{"compound": "Cd4HgTe5", "space_group": "I-4, #82", "system": "fixed HgZn4Te5 cell", "method": "PBE", "electron band mass [mₑ]": 0.07}